Q: What does r2SCAN+SOC give for the point defect Ca(Zn)[0] in Ca2Pt4ZnSi3 [P-4m2, #115] (40-atom cell)?
A: The DOS within ~0.4 eV of EF is 0.476 states/eV per atom.

Task: estimate the HSE result for ordered Zn0.5Cd0.5O2 [P2_1/c, #14].
Answer: calculated bandgap energy 3.75 eV

Q: What does MS2 give for the point defect O(i)[0] in Mg3PtPd2Zn3 [P-62m, #189] (27-atom cell, from the pure elements) (remark: doubtful: it includes the strain energy of another functional's geometry)?
A: The formation energy E_f is -2.33 eV.

Task: estimate the GGA-PBEsol result for the point defect Sb(i)[0] in In3Al4AsSb6 [R3m, #160] (42-atom cell, from the pure elements).
Answer: formation energy E_f 2.21 eV

Task: estimate the HSE result for the point defect V(Y)[0] (next to 5 Se and 1 Zn) in Y4ZnSe3 [I4/mmm, #139] (32-atom cell).
Answer: DOS within ~0.4 eV of EF 0.395 states/eV per atom

Q: What does HSE give for a (010) slab of CrNiP [Pnma, #62] (7.0 Å film) (remark: not the ground state)?
A: The DOS within ~0.2 eV of EF is 0.248 states/eV per atom, the electron spin polarization in an energy window around EF is 34.26 % and the max. atomic spin moment ms is 3.451 Bohr magnetons.

Q: What does HSE give for a (100) slab of Ag4Cu [Cmcm, #63] (7.9 Å film)?
A: The E_vac − EF is 3.95 eV.

Task: estimate the r²SCAN result for W7Co6 [R-3m, #166].
Answer: lattice parameter a 4.769 Å, c-axis lattice parameter 25.74 Å, ρ 16.12 g/cc, mean distance to the closest neighbouring atom 2.473 Å and shortest interatomic distance d_min 2.337 Å

Task: estimate the TM result for a (110) thin film of MgPtIn (about 11 Å thick).
Answer: E_vac − EF 4.05 eV

Task: estimate the r²SCAN result for a (001) slab of RhCo [C2/m, #12] (12.9 Å film) (remark: doubtful).
Answer: E_vac − EF 4.55 eV

Task: estimate the SOGGA result for a neutral Au interstitial in YAu2Si2 [I4/mmm] (25-atom cell).
Answer: DOS within ~0.4 eV of EF 0.280 states/eV per atom

Q: What does PET-OMat-S+D3(BJ) (machine-learned potential) give for ordered Ba0.5Sr0.5AgSbSe3 [Pm, #6]?
A: The polycrystalline transverse sound velocity is 1.655 km/s and the Debye temperature from elastic constants is 185.5 K.

Task: estimate the HISS result for PdNi4AlP [P4/mmm].
Answer: DOS within ~0.4 eV of EF 0.127 states/eV per atom

Q: What does GGA-PBEsol give for the point defect B(Si) in NaInSi2O6 clinopyroxene (1 in 8)?
A: The total spin moment per cell is 1 Bohr magnetons and the max. atomic spin moment ms is 0.424 Bohr magnetons.

Q: What does HISS+SOC give for a (010) slab of CsOsNO3 [Pnma, #62] (7.3 Å film)?
A: The calculated bandgap energy is 5.09 eV.

Q: What does PBEsol+D3(BJ) give for a (110) slab of AuSn [P4/mmm, #123] (19.5 Å film) (remark: doubtful: it includes the strain energy of another functional's geometry)?
A: The γ_surf is 1.03 J/m².

Q: What does r²SCAN give for the (311) surface of alpha′-Ag3In [Pm-3m] (5.0 Å film)?
A: The mean distance to the closest neighbouring atom is 2.816 Å, the extent of the slab's atomic coordinates along the surface normal is 4.113 Å and the shortest interatomic distance d_min is 2.778 Å.

Task: estimate the r2SCAN+rVV10 result for a neutral O vacancy in YSO [Cmce] (36-atom cell) (remark: doubtful).
Answer: calculated maximum gap around the Fermi energy 0.718 eV

Q: What does LDA give for a (100) slab of Nb2Fe [I4/mcm, #140] (12.0 Å film) (remark: doubtful: it includes the strain energy of another functional's geometry)?
A: The γ_surf is 2.99 J/m².

Q: What does r2SCAN+rVV10 give for the point defect Re(Bi) in bismuth oxyselenide [I4/mmm, #139] (1 in 18)?
A: The calculated maximum gap around the Fermi energy is 0.368 eV and the calculated energy gap between occupied and unoccupied states is 0.147 eV.

Q: What does r2SCAN+D3(BJ) give for ordered Hf0.5Ti0.5Se2 [C2/m, #12]?
A: The average layer-to-layer distance is 6.112 Å.

Q: What does HSE12 give for the (110) surface of Co2P2O7 [C2/m] (5.0 Å film)?
A: The max. atomic spin moment ms is 2.702 Bohr magnetons.

Q: What does r²SCAN give for the point defect Pt(Rh) (site 2 of 2) in NbRh [P2/m, #10] (1 in 12)?
A: The DOS within ~0.4 eV of EF is 0.899 states/eV per atom.

Task: estimate the HSE12s result for a (11-20) slab of Ti4AlSnC2 [P-6m2, #187] (7.7 Å film).
Answer: E_vac − EF 3.47 eV